First-principles data

- C2I2F4 [P21/c, monoclinic]: r2SCAN+rVV10 average Bader volume per C atom 4.9 Å3, average Bader volume per I atom 44.6 Å3, average Bader volume per F atom 14.9 Å3
- Ti13Rh8Al9 [R3m]: r2SCAN Ti 3d partial density of states at the Fermi level per eV per Ti atom 0.32, Rh 4d partial density of states at the Fermi level per eV per Rh atom 0.11, Al 3p partial density of states at the Fermi level per eV per Al atom 0.085
- C6H8Li2O10S2 [P-1, triclinic]: r2SCAN+rVV10 effective mass of holes at 3° to the c-axis 4.9 mₑ, hole effective mass along a direction 14° from [1−10] 22 mₑ
- ordered Sr0.5Ca0.5Pd [P4/mmm, tetragonal]: r2SCAN L* value 83, CIELAB red-green coordinate a* -1, CIELAB b* 14, CIE 1976 a,b chroma 14